Within r2SCAN + T-matrix and Boltzmann transport, Ge on Ga's site in ZnInGaO4 in R3m (ordered model, charge +1, no free-carrier scattering, 1e20 defects/cm³, averaged over directions) (remark: this method missed its lab check on dopants that give free carriers; the real, disordered material conducts heat much less well) is found to have a lattice thermal conductivity at 300 K (with only the defect's mass change) of 24.8 W/(m K).